## AgBO2 (space group C2/c)
r²SCAN+rVV10 results
VB1–VB2 splitting: 0.65 eV

## Nb3Al3N (space group Fd-3m)
r2SCAN meta-GGA results
volume-normalised absorption cross-section of a small spherical particle in water over 400–700 nm: 9.9 μm²/μm³
volume-normalised absorption cross-section of a small spherical particle in water over 700–1350 nm: 3.2 μm²/μm³

## KCuPO4 (space group Cmce)
r²SCAN+U results
avg. spin mag. moment per Cu (own + induced): 1 μB

## cotunnite HfO2 (space group Pnma)
r²SCAN + spin-orbit coupling results
valence-band spin-splitting energy: 0.00 meV
valence-band spin-splitting coefficient α: 0.00 eV Å
spin splitting of the conduction band: 0.00 meV
coefficient α of the linear-in-k spin splitting in the conduction band: 0.00 eV Å

## TiV4Mn (space group C2/m)
r2SCAN meta-GGA results
electronic DOS at the Fermi energy: 1.02 per eV per atom

## Pt6InAs (space group P4/mmm)
r2SCAN meta-GGA results
5d-projected electron count per Pt site in the occupied bands: 9.0
normalized first moment of the occupied Pt 5d projected density of states about EF: -3.45 eV
5s-projected electron count per In site in the occupied bands: 1.2
normalized first moment of the occupied In 5s projected density of states about EF: -6.82 eV
5p-projected electron count per In site in the occupied bands: 2.0
normalized first moment of the occupied In 5p projected density of states about EF: -5.16 eV

## Tl2Cu2GeTe4 (space group Fmm2)
r²SCAN+rVV10 results
normalized first moment of the occupied Ge 4s projected density of states about EF: -9.54 eV
4p-projected electron count per Ge site in the occupied bands: 2.5
5s-projected electron count per Te site in the occupied bands: 1.8
normalized first moment of the occupied Te 5s projected density of states about EF: -11.43 eV
5p-projected electron count per Te site in the occupied bands: 4.4
normalized first moment of the occupied Te 5p projected density of states about EF: -2.96 eV

## Y2Pt6Al (space group C2/m)
r2SCAN meta-GGA results
N(EF) with SOC: 0.45 per eV per atom
E_coh with spin-orbit coupling: 5.85 eV per atom

## ZrTiNi2 (space group P21/m)
r2SCAN meta-GGA results
E_f: -0.4 eV per atom

## BaSrCuGe3 (space group Fmmm)
r2SCAN meta-GGA results
Ba 5d projected DOS at the Fermi level (states/eV per Ba atom): 0.16
Sr 4d projected DOS at the Fermi level (states/eV per Sr atom): 0.18
Cu 3d projected DOS at the Fermi level (states/eV per Cu atom): 0.044
Ge 4s projected DOS at the Fermi level (states/eV per Ge atom): 0.004
Ge 4p projected DOS at the Fermi level (states/eV per Ge atom): 0.15

## Sc3Cu9Ga2 (space group Immm)
r2SCAN meta-GGA results
average Sc Bader charge: 1.63 e
average Cu Bader charge: -0.52 e
average Ga Bader charge: -0.09 e

## NaGaHfCl6 (space group P-31c)
r²SCAN+rVV10 results
4s-projected electron count per Ga site in the occupied bands: 2.0
occupied Ga 4s band center relative to the valence band maximum: -2.57 eV
4p-projected electron count per Ga site in the occupied bands: 0.8
5d-projected electron count per Hf site in the occupied bands: 2.4
3p-projected electron count per Cl site in the occupied bands: 5.4
occupied Cl 3p band center relative to the valence band maximum: -2.74 eV